{"compound": "Ir-Co-Ni-Al compound IrCoNi2Al4", "space_group": "R-3m, No. 166", "system": "neutral point defect V_Ir, 32-atom cell, from the pure elements", "method": "r2SCAN+rVV10", "defect formation energy [eV]": 1.7}
{"compound": "Zr-Cu-Zn compound ZrCu2Zn", "space_group": "Fm-3m, No. 225", "system": "neutral point defect V_Cu, 32-atom cell, from the pure elements", "method": "DFT-LDA", "remark": "doubtful: it includes the strain energy of another functional's geometry", "defect formation energy [eV]": 1.1}
{"compound": "HfMoN2 (hafnium molybdenum nitride)", "space_group": "P-6m2, No. 187", "system": "neutral point defect N_Hf, 32-atom cell, from the pure elements", "method": "MACE-MPA-0 (machine-learned potential)", "defect formation energy [eV]": 8.1}
{"compound": "Sr4GeS5", "space_group": "I4, No. 79", "system": "neutral point defect S_Ge, 40-atom cell, from the pure elements", "method": "HSE06 hybrid DFT", "defect formation energy [eV]": 2.0}
{"compound": "Mn2Fe2Co2GaAl", "space_group": "P-4m2, No. 115", "system": "neutral point defect V_Mn (site 2 of 2), 32-atom cell, from the pure elements", "method": "DFT (PBEsol)", "remark": "doubtful", "defect formation energy [eV]": 2.8}
{"compound": "YZnGa2", "space_group": "P4/mmm", "system": "neutral Zn-on-Y antisite, 32-atom cell, from the pure elements", "method": "PET-MAD-S 1.6 (machine-learned potential)", "defect formation energy [eV]": 3.1}
{"compound": "MgMnHfSe4 (magnesium manganese hafnium selenide)", "space_group": "Imma, No. 74", "system": "neutral point defect V_Mn, 28-atom cell, from the pure elements", "method": "r2SCAN meta-GGA", "remark": "doubtful: it includes the strain energy of another functional's geometry", "defect formation energy [eV]": 2.5}
{"compound": "Ti5Nb5Si6 (titanium niobium silicide)", "space_group": "Cm, No. 8", "system": "neutral point defect V_Nb (next to 6 Nb, 5 Si and 4 Ti), 48-atom cell, from the pure elements", "method": "DFT (PBEsol)", "defect formation energy [eV]": 3.3}